Computed values

## W-for-Cu substitution in amorphous Cu50Zr50, averaged over the different sites
RPBE on r²SCAN geometries results
remark: the same calculation in r2SCAN missed its lab check; a learned potential made the glass; some hops differ from the host atom's; only 1 site gave a value; sites were chosen for an easy hop of the host's atom
activation energy offset from copper self-diffusion by vacancy hopping (migration energy difference minus vacancy binding energy): -0.30 eV

## Pt-for-Cu substitution in amorphous Cu50Zr50, averaged over the different sites
PBEsol on r²SCAN geometries results
remark: the same calculation in r2SCAN missed its lab check; a learned potential made the glass; some hops end in hardly any well; sites were chosen for an easy hop of the host's atom
activation energy offset from copper self-diffusion by vacancy hopping (migration energy difference minus vacancy binding energy): 0.04 eV